DFT results

NbWCr₂N₂ in P4/nmm, (100) slab, t_film = 9.0 Å by PW91 (remark: doubtful) => density of states within about 0.2 eV of the Fermi level 0.679 states/eV per atom
antifluorite Mg₂Sn, (110) slab, t_film = 7.1 Å by PBE+D3(BJ) (remark: doubtful) => density of states within about 0.2 eV of the Fermi level 0.229 states/eV per atom